Calculations on LiAg3O2 (Ibam) with r2SCAN meta-GGA yield a magnetic moment of 0.0 μB per atom.

With r²SCAN+rVV10, we obtain for Li5AgBr6 (P3m1) a magnetic moment of 0.0 μB per atom.

Calculations on L21 Ni2FeGa with r2SCAN meta-GGA yield a magnetic moment of 0.9 μB per atom. When Ni2FeGa (orthorhombic martensite) is measured, the saturation moment per atom is 0.792 μB (5 K).

Calculations on ScMgCu4 (F-43m) with DFT (PBE) yield a magnetic moment of 0.0 μB per atom.

With r²SCAN+D4, we obtain for H5IO3 (Pna21) a magnetic moment of 0.0 μB per atom.

With r2SCAN meta-GGA, we obtain for Zr4N3S (P63/mmc) a magnetic moment of 0.0 μB per atom.

With r²SCAN+rVV10, we obtain for Rb2NiCl6 (I4/mmm) a magnetic moment of 0.2 μB per atom.

Calculations on SrNbVO6 (Cm) with r2SCAN meta-GGA yield a magnetic moment of 0.0 μB per atom.

Calculations on rubidium hexahydroxostannate (R-3) with r²SCAN+rVV10 yield a magnetic moment of 0.0 μB per atom.

Calculations on WReFe (P3m1) with r2SCAN meta-GGA yield a magnetic moment of 1.0 μB per atom.

Calculations on MgBeN (R-3m) with r²SCAN+rVV10 yield a magnetic moment of 0.0 μB per atom.

Calculations on BiI2Br (Pnma) with r²SCAN+D4 yield a magnetic moment of 0.0 μB per atom.

Calculations on silver tantalate (R-3c) with r2SCAN meta-GGA yield a magnetic moment of 0.0 μB per atom.

With r2SCAN meta-GGA, we obtain for Rh2CuH3 (P-3m1) a magnetic moment of 0.0 μB per atom.

With r2SCAN meta-GGA, we obtain for Ga12P10Se2S (Imm2) a magnetic moment of 0.0 μB per atom.

With r2SCAN meta-GGA, we obtain for Ti2NbIn (Fm-3m) a magnetic moment of 0.0 μB per atom.

Calculations on CaSnAsBr3 (P3m1) with r²SCAN+rVV10 yield a magnetic moment of 0.0 μB per atom.

Calculations on Sc3SnN (Pm-3m) with DFT (PBEsol) yield a magnetic moment of 0.0 μB per atom.

Calculations on Ni2Po2F (R-3m) with r2SCAN meta-GGA yield a magnetic moment of 0.0 μB per atom.

With r²SCAN+D4, we obtain for lithium tetrachloroiodate (P-1) a magnetic moment of 0.0 μB per atom.

Calculations on tungsten diphosphide (C2/m) with r2SCAN meta-GGA yield a magnetic moment of 0.0 μB per atom.

Calculations on fluorite-type barium chloride with DFT (PBEsol) yield a magnetic moment of 0.0 μB per atom.

Calculations on LuHgSI (Pmmn) with r²SCAN+D4 yield a magnetic moment of 0.0 μB per atom.

With r2SCAN meta-GGA, we obtain for CaGeP2 (I-42d) a magnetic moment of 0.0 μB per atom.